Calculated properties

## cubic Rh3 Y4 (I4̄3d)
r²SCAN results
cell volume per atom: 22.5 Å^3/atom

## cubic F6 K1 Mg2 Na1 (Fm3̄m)
r²SCAN+rVV10 results
cell volume per atom: 12.1 Å^3/atom